{"compound": "hexagonal BiTeCl", "space_group": "P63mc", "system": "free-standing 2D crystal, 4 layers thick", "method": "SevenNet-0+D3(BJ) (machine-learned potential)", "cleaving energy [J m-2]": 0.26}
{"compound": "monoclinic HfTaS2Se2", "space_group": "Pm", "system": "free-standing 2D crystal, layer number N = 1", "method": "optB88-vdW", "cleaving energy [J m-2]": 0.46}
{"compound": "rhombohedral WS2", "system": "free-standing 2D crystal, 2 layers thick", "method": "vdW-DF", "cleaving energy [J m-2]": 0.36}
{"compound": "tetragonal SnO", "system": "free-standing 2D crystal, 3 layers thick", "method": "PBE+D3", "cleaving energy [J m-2]": 0.43}